Calculated properties

- RbNaMgO2 [C2/c], -1.5% biaxial strain in the (001) plane: MACE-MPA-0 (machine-learned potential) energy relative to the unstrained cell 2.198 meV/atom, mean in-plane stress, positive in tension -1.452 GPa
- CuAgZnGeS4 [I-4], +3.38% shear strain between [110] and [001]: GGA-PBEsol energy relative to the unstrained cell 2.657 meV/atom, shear stress 1.290 GPa
- anatase (O₂Ti), uniaxially strained by +0.5% along [110]: Buckingham (force field) energy relative to the unstrained cell 0.141 meV/atom, uniaxial stress, positive in tension 0.800 GPa
- MoO₃-II, uniaxially strained by -1.5% along [001]: r2SCAN+rVV10 energy relative to the unstrained cell 0.353 meV/atom, uniaxial stress, positive in tension -0.665 GPa
- ordered Mg₀.₇₅Zn₀.₂₅O [No. 156], +1.5% (0001) biaxial strain: DFT-LDA energy relative to the unstrained cell 3.731 meV/atom, mean in-plane stress, positive in tension 3.372 GPa
- W2S3Te [P3m1], +2% uniaxial strain along [11-20], other dimensions held: vdW-DF2 energy relative to the unstrained cell 4.353 meV/atom, uniaxial stress, positive in tension 2.967 GPa
- Ge₄SiSn₇ [No. 156], +1.6% (0001) biaxial strain: GFN1-xTB (tight binding) energy relative to the unstrained cell 3.743 meV/atom, mean in-plane stress, positive in tension 1.293 GPa
- ordered Mg₀.₇₅Cd₀.₂₅Te [No. 215], -1.5% [111] uniaxial strain, lateral dimensions fixed: GGA-PBEsol energy relative to the unstrained cell 1.510 meV/atom, uniaxial stress, positive in tension -0.913 GPa
- FrO₄Rb₂Ta [No. 121], -2% (001) biaxial strain: r2SCAN+D3(BJ)-ATM energy relative to the unstrained cell 2.637 meV/atom, mean in-plane stress, positive in tension -0.823 GPa
- AlBNP [No. 156], -1.5% (0001) biaxial strain: PET-OMAD-S (machine-learned potential) energy relative to the unstrained cell 6.723 meV/atom, mean in-plane stress, positive in tension -6.475 GPa
- Ir₄P₄STe₃ [No. 146], -3% (0001) biaxial strain: r2SCAN+D3(BJ) energy relative to the unstrained cell 33.41 meV/atom, mean in-plane stress, positive in tension -10.62 GPa
- GeMgO₈P₂ [No. 12], uniaxially strained by -1% along [001]: r2SCAN-L energy relative to the unstrained cell 0.575 meV/atom, uniaxial stress, positive in tension -1.231 GPa
- trigonal AgC₂N₃, +6.75% shear, axes [0001] and [112̄0]: r2SCAN meta-GGA energy relative to the unstrained cell 0.579 meV/atom, shear stress 0.179 GPa
- Sc3AsS2Se4 [Cm], +1.5% uniaxial strain along [010]: rVV10 energy relative to the unstrained cell 1.511 meV/atom, uniaxial stress, positive in tension 1.368 GPa
- Nowotny–Juza AsLiZn, uniaxially strained by +1% along [110]: SCAN+rVV10 energy relative to the unstrained cell 0.596 meV/atom, uniaxial stress, positive in tension 1.109 GPa
- PdNi2AgSn2 [Cmmm], +2.4% biaxial strain in the (100) plane: PET-OMat-S (machine-learned potential) energy relative to the unstrained cell 9.392 meV/atom, mean in-plane stress, positive in tension 3.493 GPa
- AgAu₅Pt₂ [No. 139], uniaxially strained by -1% along [110]: EAM (force field) energy relative to the unstrained cell 0.290 meV/atom, uniaxial stress, positive in tension -0.567 GPa
- Ba₂N₄TiZr [No. 99], -1.2% (001) biaxial strain: DFT-LDA energy relative to the unstrained cell 3.313 meV/atom, mean in-plane stress, positive in tension -2.732 GPa
- Hf2TiZr6Ag3 [Cmmm], -1.5% biaxial strain in the (001) plane: SevenNet-l3i5 (machine-learned potential) energy relative to the unstrained cell 1.275 meV/atom, mean in-plane stress, positive in tension -0.665 GPa
- AlCuIrPd [No. 216], uniaxially strained by -0.5% along [110]: MACE-MPA-0 (machine-learned potential) energy relative to the unstrained cell 0.179 meV/atom, uniaxial stress, positive in tension -0.833 GPa
- CoTi₃ [No. 71], +1.5% shear, axes [100] and [001]: CHGNet 0.3.0 (machine-learned potential) energy relative to the unstrained cell 0.275 meV/atom, shear stress 0.423 GPa
- NiAs-type MgSe [P63/mmc], +3% biaxial strain in the (0001) plane: vdW-DF-C09 energy relative to the unstrained cell 15.89 meV/atom, mean in-plane stress, positive in tension 3.939 GPa
- B₂GaInN₄ [No. 121], +1.6% [001] uniaxial strain, lateral dimensions fixed: PET-OMat-S (machine-learned potential) energy relative to the unstrained cell 3.016 meV/atom, uniaxial stress, positive in tension 6.500 GPa
- ordered Sn₀.₅Ge₀.₂₅Si₀.₂₅ [No. 5], uniaxially strained by +1.2% along [100]: LAK energy relative to the unstrained cell 1.260 meV/atom, uniaxial stress, positive in tension 1.141 GPa